First-principles data

- CoAs2O4 (P42/m, No. 84), calculated at 600 K: r2SCAN+U median free path (heat carriers) 17 nm, median speed (heat carriers) 2.6 km/s, median lifetime (heat carriers) 6.4 ps
- SnRb2As2 (Ibam, No. 72), calculated at 300 K: r2SCAN+rVV10 cubic forces at classical thermal displacements percent of harmonic 22, four phonon percent of heat carrying phonons scattering 15, tunnelling percent of conductivity 12
- MgMn2B2O6 (R-3, No. 148): r2SCAN+U highest phonon frequency 1352 cm-1, highest longitudinal phonon frequency at gamma 1352 cm-1, mean phonon frequency 495 cm-1, Debye temperature of the mean phonon frequency 950 K, widest phonon gap 271 cm-1, zero point energy 92.1 meV/atom
- CaLaFeTaO6 (Pc), at 300 K: r2SCAN+U lattice thermal conductivity (a) 3.0 W/(m K), lattice thermal conductivity (b) 2.5 W/(m K), lattice thermal conductivity (c) 2.9 W/(m K)
- WGdO4Cl (C2/m, No. 12), calculated at 300 K: r²SCAN lattice thermal conductivity 1.7 W/(m K), isotopically pure lattice thermal conductivity 1.7 W/(m K), lattice thermal conductivity in 100 nm grains 1.4 W/(m K), lattice thermal diffusivity 0.93 mm²/s, isochoric heat capacity 1.83 MJ/(m³ K), heat capacity weighted anharmonic linewidth percent of frequency 4.4
- CrMn3O6 (R-3, No. 148), calculated at 600 K: r2SCAN+U frequency below which heat is carried in 100 nm grains (50%) 85 cm-1, frequency below which heat is carried in 100 nm grains (90%) 265 cm-1
- Zn3TeS2 (Cc, No. 9), calculated at 300 K: r²SCAN frequency below which heat is carried in 100 nm grains (50%) 52 cm-1, frequency below which heat is carried in 100 nm grains (90%) 122 cm-1
- YRhTe (F-43m): r²SCAN highest polar longitudinal frequency 200 cm-1
- Zn4Pt4La3 (Immm, No. 71): r²SCAN mean phonon frequency (La) 96 cm-1, mean phonon frequency (Pt) 81 cm-1, mean phonon frequency (Zn) 139 cm-1
- cubic Na3PSe4 (I-43m): r²SCAN elastic constant (C11) 40.8 GPa, elastic constant (C12) 14.6 GPa, elastic constant (C44) 3.7 GPa
- Ca2Sn3O8 (C2/m), holes: r2SCAN with spin–orbit coupling (remark: The holes are so heavy that they may hop rather than move in bands, which the calculation assumes) Seebeck coefficient at 900 K (doping 1e+18 per cm³) 883 μV/K, Seebeck coefficient at 900 K (doping 1e+19 per cm³) 685 μV/K, Seebeck coefficient at 900 K (doping 1e+20 per cm³) 486 μV/K, Seebeck coefficient at 900 K (doping 1e+21 per cm³) 288 μV/K
- ordered Sn0.5Ge0.5Te (R3m, No. 160), holes: r2SCAN with spin–orbit coupling (remark: The undoped crystal's own electrons and holes change the coefficient by 10 μV/K or more up to 10¹⁹ per cm³ at 300 K, up to 10²⁰ at 600 K and up to 10²⁰ at 900 K, and the second set's often at heavier doping and lower temperature too. Those values, of which some even have their sign reversed, hang on the overlap, and on giving electrons and holes the same relaxation time. r2SCAN can close a real gap. HSE06 gives these bands a gap of 0.05 eV) Seebeck coefficient at 600 K (doping 1e+18 per cm³) -83 μV/K, Seebeck coefficient at 600 K (doping 1e+19 per cm³) -69 μV/K, Seebeck coefficient at 600 K (doping 1e+20 per cm³) 56 μV/K, Seebeck coefficient at 600 K (doping 1e+21 per cm³) 35 μV/K
- ScYSi2O7 (C2, No. 5), calculated at 300 K: r²SCAN lattice thermal conductivity within one 100 nm grain (a) 5.5 W/(m K), lattice thermal conductivity within one 100 nm grain (b) 4.0 W/(m K), lattice thermal conductivity within one 100 nm grain (c) 5.0 W/(m K)
- half-Heusler SnPdZr: r²SCAN highest polar longitudinal frequency 215 cm-1
- indium(II) oxide (I4/mmm, No. 139): r²SCAN vibrational free energy (50 K) 52 meV/atom, vibrational free energy (100 K) 49 meV/atom, vibrational free energy (200 K) 36 meV/atom, vibrational free energy (298 K) 14 meV/atom, vibrational free energy (600 K) -91 meV/atom, vibrational free energy (1000 K) -288 meV/atom
- chalcopyrite SnBeAs2: r²SCAN mean longitudinal polar phonon 30 meV
- Pd(AsF6)2 (P-1), holes: HSE06 with spin–orbit coupling (remark: The holes are so heavy that they may hop rather than move in bands, which the calculation assumes) highest power factor over relaxation time (300 K) 3.2 ×10¹⁰ W/(m K² s), highest power factor over relaxation time (600 K) 2.0 ×10¹⁰ W/(m K² s), highest power factor over relaxation time (900 K) 1.4 ×10¹⁰ W/(m K² s)
- CaLaO2(O2) (Cm): r²SCAN (remark: may be too low, without LO-TO splitting) highest phonon frequency 1137 cm-1
- L12 Ag3Mg (Pm-3m, No. 221): r²SCAN resistivity rise at 300 K 0.35 % per K, resistivity at 77 K 0.58 μΩ cm, resistivity of 8nm wire along best of three axes at 300 K 14 μΩ cm, current weighted mean free path at 300 K 29 nm, Drude lifetime at 300 K 20 fs, electronic thermal conductivity by Wiedemann Franz at 300 K 240 W/(m K)
- Pd3Sr2P3 (Immm, No. 71): r²SCAN phonon energy below which half of the resistivity at 77 K lies 9.4 meV
- Al3Ho (Pm-3m, No. 221): r2SCAN with spin–orbit coupling (remark: The undoped crystal's own electrons and holes change the coefficient by 10 μV/K or more up to 10²¹ per cm³ at 300 K, up to 10²¹ at 600 K and up to 10²¹ at 900 K, and the second set's often at heavier doping and lower temperature too. Those values, of which some even have their sign reversed, hang on the overlap, and on giving electrons and holes the same relaxation time. r2SCAN can close a real gap. In the DFT code and without spin-orbit coupling, HSE06 gives these bands no gap) undoped Seebeck coefficient with scattering by density of states (300 K) 2 μV/K, undoped Seebeck coefficient with scattering by density of states (600 K) 1 μV/K, undoped Seebeck coefficient with scattering by density of states (900 K) 0 μV/K
- VCrSrO5 (C2/c, No. 15), calculated at 300 K: r2SCAN+U frequency below which heat is carried (50%) 70 cm-1, frequency below which heat is carried (90%) 280 cm-1
- InSe3 (P1, No. 1): r²SCAN (remark: signs depend on the cell's orientation) second-harmonic coefficient (d11) -108 pm/V, second-harmonic coefficient (d22) 91.6 pm/V, second-harmonic coefficient (d13) 44.3 pm/V, second-harmonic coefficient (d12) 44.3 pm/V, second-harmonic coefficient (d33) 40.8 pm/V, second-harmonic coefficient (d16) -23.5 pm/V
- Cu2ZnO4 (I41/a): r²SCAN isochoric specific heat at 298 K 0.518 J/(g K)
- Ca2SrBaSb2O (I4mm, No. 107), calculated at 300 K: r2SCAN+rVV10 lattice thermal conductivity 4.0 W/(m K), isotopically pure lattice thermal conductivity 4.0 W/(m K), lattice thermal conductivity in 100 nm grains 2.6 W/(m K), lattice thermal diffusivity 2.9 mm²/s, isochoric heat capacity 1.36 MJ/(m³ K), heat capacity weighted anharmonic linewidth percent of frequency 2.4
- Rb2W3O9(TeO3) (P31c), at 300 K: r²SCAN lattice thermal conductivity within one 100 nm grain (a) 1.4 W/(m K), lattice thermal conductivity within one 100 nm grain (b) 1.4 W/(m K), lattice thermal conductivity within one 100 nm grain (c) 0.51 W/(m K)
- BaP4Te2 (Pnma, No. 62): r2SCAN with spin–orbit coupling (remark: The undoped crystal's own electrons and holes change the coefficient by 10 μV/K or more up to 10¹⁸ per cm³ at 900 K, and the second set's often at heavier doping and lower temperature too. Those values hang on the gap, and on giving electrons and holes the same relaxation time. r2SCAN usually makes a gap too narrow. HSE06 gives these bands a gap of 1.64 eV) undoped Seebeck coefficient (a, 900 K) 186 μV/K, undoped Seebeck coefficient (b, 900 K) -464 μV/K, undoped Seebeck coefficient (c, 900 K) -148 μV/K
- BeK2O2 (P21/c, No. 14), calculated at 300 K: r²SCAN frequency below which heat is carried (50%) 50 cm-1, frequency below which heat is carried (90%) 184 cm-1
- Hg2MgSe3 (Imm2, No. 44), CB electrons: r2SCAN with spin–orbit coupling (remark: The undoped crystal's own electrons and holes change the coefficient by 10 μV/K or more up to 10¹⁸ per cm³ at 900 K, and the second set's often at heavier doping and lower temperature too. Those values hang on the gap, and on giving electrons and holes the same relaxation time. r2SCAN usually makes a gap too narrow. HSE06 gives these bands a gap of 0.88 eV) Seebeck coefficient at 600 K (doping 1e+18 per cm³) -255 μV/K, Seebeck coefficient at 600 K (doping 1e+19 per cm³) -107 μV/K
- AuAsS (Pca21, No. 29): HSE06 with spin–orbit coupling undoped carriers of each sign (600 K) 2.2e+16 per cm³, undoped carriers of each sign (900 K) 6.9e+17 per cm³
- Al2Ag2TeSe3 (C2, No. 5): r2SCAN with spin–orbit coupling undoped carriers of each sign (900 K) 1.5e+15 per cm³
- NaHSeO4 (P21/c): r²SCAN isochoric specific heat at 298 K 0.700 J/(g K)